{"formula": "Ni migration along the hcp Ru (11-24)[1-100] symmetric tilt GB", "xc": "r2SCAN meta-GGA", "remark": "this method missed its lab check", "energy of the substitutional Ni above the most stable state of Ni there [eV]": 0.00, "energy of the pair of substitutional Ni and a vacancy on Ru sites above the most stable state of Ni there [eV]": 1.39, "energy of the Ni interstitial or interstitialcy above the most stable state of Ni there [eV]": 0.25}
{"formula": "intragranular diffusion of Ni in bulk Cu", "xc": "r2SCAN meta-GGA", "remark": "this method missed its lab check", "energy of the substitutional Ni above the most stable state of Ni there [eV]": 0.00, "energy of the pair of substitutional Ni and a vacancy on Cu sites above the most stable state of Ni there [eV]": 1.14}